Computed values

According to DFT (LDA), polar orthorhombic (Pca21) ZrO2 with uncompensated vacancies on 1.56% of the O sites ((111) film at -2% biaxial strain, Zr32O63 cell, single domain, axis 1 the long one and 3 along the polarization as counted from fluorite) (remark: not checked against measurements) has a stiffness matrix element C44 of 89 GPa, a stiffness matrix element C55 of 103 GPa and a stiffness matrix element C66 of 140 GPa.